| Crystal | Case | Method | Remark | Result |
|---|---|---|---|---|
| gas-phase reaction HfCpCl3 + cyclo[OSiH2OSiH2OSiH2OSiH2] → Hf(OSiH2OSiH2OSiH2OSiH2(cyclo[CHCHCHCHCH]))Cl3 | second reactant: a molecular model of a siloxane ring of four Si; surface modeled: silica | PBE0-D3(BJ)//ωB97X-D3(BJ) | not checked against measurements; another of the model's groups binds in the highest saddle, which may lie too low | enthalpic barrier at 298 K from infinitely separated reactants along the singlet reaction path 159.0 kJ mol⁻¹ |
| Si(100) (2×1) surface with two H per dimer, one on each dimer atom | reaction Si-H* + SiMe3(NC4H8) → Si-SiMe3* + pyrrolidine (ligand exchange on a hydrogen-ended surface), surface cell area 1.18 nm² | HSE06-D3(BJ)//r²SCAN+rVV10 | not checked against measurements | activation barrier relative to the adsorbed state 1.09 eV; relative energy of the transition state (zero = separated reactants) 0.44 eV; Ea,rev (from adsorbed products) 0.95 eV; ΔE‡_overall, largest rise from any state to a subsequent one, desorption step included 1.09 eV |
| reaction Ni(CH2CHCH)* → Ni* + CH2CHCH* on Ni-terminated δ-Ni2Si(100) (axes b < a < c) | - | harmonic transition-state theory on rev-vdW-DF2 | this method missed its lab check on barriers; the saddle has no imaginary mode on a rigid slab | log10(kf/s⁻¹) at 200 °C 8.6; log10(kf/s⁻¹) at 300 °C 9.4; log10(kf/s⁻¹) at 400 °C 9.9; log10(k_rev/s⁻¹) at 300 °C, per site at unit coverages 10.9 |
| Si0.5Ge0.5(100)-(2×1), with one H on each dimer atom | etch step (*Ge)(*GeH)(*Si)SiH + H(g) → (*GeH)(*Si)SiH2 + *Ge• (H• breaking the Si-Ge back bond, from the Si side), at a site with one Si that starts bonded to H at 1.49, Si at 2.36, Ge at 2.40 and Ge at 2.45 Å, whose 2.40 Å bond breaks, 1.22 nm² cell | rev-vdW-DF2//r²SCAN+rVV10 | not checked against measurements; one random arrangement of the alloy | product energy relative to the separated reactants -1.21 eV |